hydroxylated monoclinic HfO2(-111) surface with 2.3 terminal and 2.3 bridging OH groups per nm², reaction MoO2Cl2 → MoO2Cl* + Cl* at a full inhibitor layer of butanethiol (bound by BuSH + OH* → C4H9S* + H2O; 3.8 per nm²), less one molecule per cell,, slab cell with a surface area of 1.31 nm² by rev-vdW-DF2//r²SCAN+rVV10 (remark: not checked against measurements; in the adsorbed product the ligand only bridges to the surface) => reaction energy to the adsorbed products, relative to the separated reactants -1.55 eV